Calculated properties

orthorhombic La1 Zn4 [Cmcm] by r²SCAN+SOC => density of states within about 0.2 eV of the Fermi level 0.528 states/eV per atom
tetragonal Au4 Lu1 [I4/m] by BLYP => density of states within about 0.2 eV of the Fermi level 0.286 states/eV per atom
hexagonal Cr1 Ge1 Zr1 [P6̄2m] by WC => density of states within about 0.2 eV of the Fermi level 0.440 states/eV per atom, spin polarisation near the Fermi level 10.58 %, largest spin moment on one atom 1.855 μB
tetragonal Au2 Ba1 In1 Sn1 [P4/nmm] by DFT-PBEsol => density of states within about 0.2 eV of the Fermi level 0.570 states/eV per atom